Computed values

Q: What does r²SCAN give for oxygen vacancy with incorporated hydrogen near the interface between amorphous Al2O3 and the amorphous InGaZnO4 beneath it (1.2 Å from interface 1 on the amorphous Al2O3 side) (remark: one site in one model; the defect moves or rebonds away from this site; a lower structure may be missing; the passivant doesn't stay bonded at the defect; includes a wider rearrangement of the stack; its depth differs with its charge; not checked against measurements)?
A: The hydrogen binding energy with respect to interstitial H 5.2 Å into amorphous Al2O3 (positive = bound), Fermi level at the valence-band maximum of amorphous InGaZnO4 is 0.11 eV, the H binding energy relative to interstitial H 5.2 Å into a-Al2O3, positive if bound, EF at midgap of a-InGaZnO4 is 0.11 eV and the Eb(H) referenced to H interstitial 5.2 Å inside a-Al2O3, bound > 0, EF = EC of a-InGaZnO4 is 0.11 eV.